Calculated properties

monoclinic ZrO₂, hafnium–titanium defect pair (Hf_{Zr}–Ti_{Zr}), charge -1, spin 1/2, about C1 symmetry, nucleus: O with 1 Ti at 2.03 Å and 2 Zr at 2.04 to 2.11 Å, 2.03 Å from the atom with the most spin by hybrid DFT (HSE06) => isotropic ¹⁷O HFCC 4.50 MHz, ¹⁷O dipolar hyperfine coupling T (A∥ = a_iso + 2T) -1.79 MHz, ¹⁷O quadrupole coupling constant -1.14 MHz, η_EFG 0.60, Voronoi atomic spin population ρ 0.012 electrons, local s-channel spin population (PAW-sphere projection) -0.001 electrons